First-principles data

DFT-PBEsol run on orthorhombic BaCaTi2O6 (Imm2, #44) finished: lattice constant a = 5.559 Å, lattice constant b = 7.802 Å, lattice constant c = 5.648 Å, density = 5.005 g/cm³, mean distance to the nearest neighbour = 2.020 Å
DFT-PBE run on cubic Mg3CdO4 (Pm-3m, #221), -1.5% biaxial strain in the (111) plane finished: lattice constant a = 4.405 Å, density = 4.846 g/cm³, mean distance to the nearest neighbour = 2.202 Å, shortest distance from Cd to its first shell of neighbours = 2.202 Å, longest distance from Cd to its first shell of neighbours = 2.202 Å, strain normal to the (111) plane = 0.859 %
PBE+D3(BJ) run on trigonal selenium finished: lattice constant a = 4.059 Å, lattice constant c = 5.136 Å, density = 5.367 g/cm³, mean distance to the nearest neighbour = 2.445 Å, shortest distance from Se to its first shell of neighbours = 2.445 Å, longest distance from Se to its first shell of neighbours = 2.445 Å [experimental value: a = 4.36 Å (γ, hexagonal), density = 4.8 g/cm³ (grey, 298 K)]
DFT-PBEsol run on rhombohedral Al2SbP (R3m, #160), Pm order with 50% unlike pairs finished: lattice constant a = 4.115 Å, lattice constant c = 20.13 Å, density = 3.484 g/cm³, mean distance to the nearest neighbour = 2.450 Å
DFT-PBE run on rhombohedral CrNi3 (R-3m, #166), -1.2% biaxial strain in the (0001) plane finished: lattice constant a = 2.460 Å, lattice constant c = 24.78 Å, density = 8.749 g/cm³, mean distance to the nearest neighbour = 2.460 Å, shortest distance from Ni to its first shell of neighbours = 2.460 Å, longest distance from Ni to its first shell of neighbours = 2.515 Å
DFT-PBEsol run on orthorhombic InGaPSb (Pmm2, #25), -1% biaxial strain in the (001) plane finished: lattice constant a = 4.144 Å, lattice constant b = 4.211 Å, lattice constant c = 6.089 Å, density = 5.271 g/cm³, mean distance to the nearest neighbour = 2.508 Å, shortest distance from P to its first shell of neighbours = 2.432 Å
DFT-PBE run on TiWO5 (I4mm) finished: lattice constant a = 5.173 Å, lattice constant c = 9.293 Å, density = 4.163 g/cm³, mean distance to the nearest neighbour = 1.861 Å
DFT-PBE run on rhombohedral Hf3TiW8 (R3m, #160), -1.6% uniaxial strain along [0001] finished: lattice constant a = 5.388 Å, lattice constant c = 25.86 Å, density = 15.74 g/cm³, mean distance to the nearest neighbour = 2.803 Å, shortest distance from W to its first shell of neighbours = 2.646 Å, longest distance from W to its first shell of neighbours = 2.698 Å